First-principles data

Crystal  Symmetry  System  Functional  Remark  Result
rhombohedral LaAlO<sub>3</sub>  -  Cu-for-Al substitution  HSE06  this charge state isn't settled  r<sub>min</sub>(Cu–O), charge state q = -1 1.97 Å; Cu off-site displacement, q = -1 0.00 Å; r<sub>min</sub>(Cu–O), charge state q = -2 2.08 Å; Cu off-site displacement, q = -2 0.01 Å
HfZrO4  Cmmm  Cu on Zr's site  r2SCAN  -  r<sub>min</sub>(Cu–O), charge state q = +3 1.86 Å; Cu off-site displacement, q = +3 0.21 Å; r<sub>min</sub>(Cu–O), charge state q = +2 1.88 Å; Cu off-site displacement, q = +2 0.23 Å